Ag_4/TiN(111)-Ti (clean surface, Ti-terminated), unreacted on the surface by RPBE (remark: the same calculation in r2SCAN+rVV10 missed its lab check; a larger cell may hold a lower, longer shape; the program warned about an electronic state; the slab's magnetism may be an artefact) => energy of the heaped or upright form less the flat-lying form 0.98 eV
Ir_2 on clean NiAl(110), unreacted on the surface by RPBE (remark: the same calculation in r2SCAN+rVV10 missed its lab check) => energy of the heaped or upright form less the flat-lying form 2.27 eV
Pt_2 cluster on monolayer WS<sub>2</sub>, unreacted on the surface by HSE06+D3(BJ)//r2SCAN+rVV10 (remark: the same calculation in r2SCAN+rVV10 missed its lab check) => energy of the heaped or upright form less the flat-lying form 0.89 eV
4-atom bismuth cluster on the (110) surface of molybdenum, unreacted on the surface by GGA-PBEsol (remark: the same calculation in r2SCAN+rVV10 missed its lab check; a much lower form may have been missed) => energy of the heaped or upright form less the flat-lying form 5.35 eV
6-atom nickel cluster on the (111) surface of copper, unreacted on the surface by RPBE (remark: the same calculation in r2SCAN+rVV10 missed its lab check; the program warned about an electronic state) => energy of the heaped or upright form less the flat-lying form 0.41 eV
Cu_4/β-Si<sub>3</sub>N<sub>4</sub>(0001) (bare surface), unreacted on the surface by GGA-PBEsol (remark: the same calculation in r2SCAN+rVV10 missed its lab check; the surface is metastable, as it has a lower form) => energy of the heaped or upright form less the flat-lying form 0.58 eV
4-atom Al cluster on Ru(0001), with a full layer of H in fcc hollows, unreacted on the surface by r2SCAN+rVV10 (remark: this method missed its lab check; a larger cell may hold a lower, longer shape; rests on an intact structure that is metastable against reacting with the surface) => energy of the heaped or upright form less the flat-lying form 0.33 eV
a 3-atom Pt cluster on monolayer WSe2, unreacted with the surface by r2SCAN+rVV10 (remark: this method missed its lab check) => energy of the heaped or upright form less the flat-lying form -0.69 eV